- amorphous Ga-Zn-O with Ga:Zn = 1:2, O atom (neighbours Ga at 1.84 Å (which has 4 O), Zn at 1.87 Å (4 O), Zn at 1.99 Å (4 O); 2.63 Å from the defect) at an O vacancy (charge +2; the missing O was bonded to 1 Ga and 2 Zn; nearest metals Zn at 2.1 Å, Ga at 2.5 Å, Zn at 2.5 Å, Ga at 2.6 Å and Ga at 3.7 Å), broadened by 1 eV, energy scale aligned to the experimental peak of ZnO: LAK with a full core hole on r²SCAN geometries (remark: not checked against measurements; a learned potential made the glass) peak cross-section of the O K-edge absorption (1st of 3 peaks) 1.11 Mb, peak cross-section of the O K-edge absorption (2nd of 3 peaks) 0.90 Mb, peak cross-section of the O K-edge absorption (3rd of 3 peaks) 0.45 Mb
- tantalum nitride (TaN) (P-62m), interstitial chromium diffusion: r2SCAN Bader charge of Cr (in the lowest state) 0.55 e, magnetic moment of Cr (in the lowest state) 0 μB, relaxation volume (in the lowest state) 12.2 Å³, shortest Cr-N distance (in the lowest state) 2.17 Å, shortest Cr-Ta distance (in the lowest state) 2.23 Å
- β-gallium oxide, nitrogen-for-oxygen substitution complexed with the hydrogen interstitial (N_O–H_i), O site with 3 Ga ligands, mean bond length 1.87 Å, net spin moment 0 μB when the charge is +2 and 1 μB when it is +1, metastable geometry at charge +1: HISS (remark: a lower electronic state was found; one charge is never the lowest (negative U); the pair isn't bound at some charges; the host also self-traps holes; from an extrapolated curve; such barriers missed their lab check, and real ones can be far lower) Marcus capture barrier (hole capture at charge +1) 0.23 eV
- amorphous In-Ga-O with In:Ga = 2:1, O atom (bonded to 3 In and 1 Ga at 2.04 to 2.25 Å), no defects, quench #3: r2SCAN (remark: such values missed their lab check; a learned potential made the glass; the sign means little, as η is near 1) quadrupole coupling C_Q of ¹⁷O 2.09 MHz, field-gradient asymmetry η 0.95
- H-covered Ru(0001) (θ = 1 ML, fcc sites), C atom (in a molecule with no bond to the surface; bonded to 2 H, C and Ga; one of 3 alike) of intact adsorbed GaEt3, coverage 0.99 × 10¹⁴ cm⁻²: PBEsol ΔSCF on r²SCAN+rVV10 geometries (remark: its lab check passed, but had no case like this) core-level C 1s binding energy (from the Fermi level, calibrated to one measured line) 283.17 eV
- amorphous In-Ga-Zn oxide (In:Ga:Zn = 1:1:2), Ga atom (bonded to 4 O at 1.82 to 1.88 Å), defect-free, quenched sample 7: HSE06 on r²SCAN geometries (remark: such values missed their lab check; a learned potential made the glass) quadrupole coupling C_Q of ⁷¹Ga 18.8 MHz
- α-alumina, gallium-for-aluminum substitution complexed with the hydrogen interstitial (Ga_Al–H_i), spin state with total moment 1 μB for defect charge 0 and 0 μB for defect charge -1: HSE06 + one-dimensional multiphonon theory (remark: one charge is never the lowest (negative U); such values missed their lab check badly, and real capture can be far faster) direct multiphonon capture cross-section at 300 K (electron capture at charge 0) 6.6e-16 cm², direct multiphonon capture cross-section at 150 K (electron capture at charge 0) 3.9e-16 cm², direct multiphonon capture cross-section at 450 K (electron capture at charge 0) 1.3e-15 cm², direct multiphonon capture coefficient at 300 K (electron capture at charge 0) 1.3e-08 cm³/s, activation energy of the capture cross-section near 300 K (electron capture at charge 0) 0.04 eV
- bare Pt(111), ordered monolayer of the phosphonic acid C2H7O3P (R-PO(OH)2 → RPO3H* + ½ H2, R = ethyl): r²SCAN+rVV10 on rev-vdW-DF2 geometries (remark: not checked against measurements; a small difference, which magnifies errors; at one density or more, includes a rearrangement of the surface) reaction energy per added molecule (on going from 4.28 to 5.00 per nm², negative if favourable) -1.2 eV
- otherwise clean GaAs(001)-β2(2×4), reaction In(CH3)2* → InCH3* + CH3* (decomposition of an adsorbed fragment; the group's CH3 moves to a surface As atom that is bonded to its site, and its In atom bonds to a surface As atom that is two bonds from its site) at a threefold atom at the trench's edge and the dimer atom that it bears (Ga-CH3 and As-In(CH3)2), 2.55 nm² cell: rev-vdW-DF2//r²SCAN+rVV10 (remark: not checked against measurements; the surface rearranged as it relaxed) reaction energy (to the product, at the best site found) -0.13 eV
- [VF5(OH)]²⁻ dianion in the aqueous phase, octahedral, spin multiplicity 2: B3LYP-D4/C-PCM with no outer waters O-H bond length of the most positive H 0.971 Å, zero-point energy 59.4 kJ/mol, coordination number of V 6
- gas-phase reaction e + InCl2(NiPr2) → NiPr2⁺ + InCl2⁻ + e (ion-pair formation, rearranged cation): r²SCAN-D4//ωB97X-D3(BJ) (remark: not checked against measurements) thermochemical threshold energy at 0 K 3.68 eV
- PtSi (Pnma), free-standing 1.68 nm thick (100) film, 24 atomic layers, both faces Si-terminated and cut 0.96 Å above the next Pt layer, 300 K, current along [001]: PBEsol + non-self-consistent spin-orbit coupling on rescaled r²SCAN geometries (remark: not checked against measurements) ballistic conductance per width 6.92 G₀/nm, ballistic conductance per cross-sectional area 0.320 ×10¹⁵ S/m², ratio to the bulk's ballistic conductance per area 0.820, ratio to the bulk's conductivity (at the same constant relaxation time) 0.570
- the reaction SiH3N(CH3)2* → SiH2N(CH3)2* + H* on Si-terminated tetragonal MoSi2(112) precovered with 8.1 CO per nm², 1.24 nm² cell: rev-vdW-DF2 (remark: this method missed its lab check on clean surfaces' barriers; the layer has a lower arrangement that the search missed; the surface itself rearranges; counts from the reactant's rearranged layer; the top may be too high, as its layer is in a higher form than the reactant's; may include a further rebuilding of the surface; only an estimate, as no saddle converged; it binds differently on the clean surface) energy of the transition state less that on the clean surface, both relative to the gas 1.54 eV
- unfunctionalized GaN(10-10), ordered monolayer of the phosphonic acid C4H11O3P (R-PO(OH)2 → RPO3H* + H*, R = butyl, H* on a surface anion), 2-molecule cell, 2.43 molecules/nm²: rev-vdW-DF2 (remark: this kind of calculation missed its lab check; protons moved, so the layer isn't quite the equation's product) monolayer thickness (from the uncoated surface's top atom to the molecules', not counting H) 4.6 Å
- amorphous InGaZnO4 with 6.9 OH groups/nm², O atom (in Cl2HHfO; bonded to H and Hf, and to Ga of the surface; donating an H bond to O) of the adsorbed product of the step O-HfCl3* + H2O → O-HfCl2(OH)* + HCl (earlier: HfCl4 binds at O-H and loses Cl as HCl), coverage 0.86 × 10¹⁴ cm⁻²: r²SCAN ΔSCF on r²SCAN+rVV10 geometries (remark: its lab check passed, but had no case like this; one small patch, and a learned potential made the glass; the surface is metastable, as it has a lower form; the product may have lower forms) core-level O 1s binding energy (from the vacuum level of the adsorbate-free surface, calibrated to one measured line) 535.88 eV, core-level O 1s binding-energy shift (relative to the substrate's own line) 1.34 eV, initial-state part of the O 1s shift (relative to the substrate's own line) 0.13 eV, final-state (screening) part of the O 1s shift (relative to the substrate's own line) 1.21 eV
- α-quartz SiO2(0001) with 9.7 geminal silanols per nm², etch step (*O)SiF3 + ClF3(g) → *OClF2 + SiF4(g) (ClF3 breaking the last Si-O back bond; once the site has reacted with 1 HF), 1.44 nm² cell: r²SCAN+rVV10 (remark: not checked against measurements; a better way to the gas may need less) desorption energy of the gaseous product 0.39 eV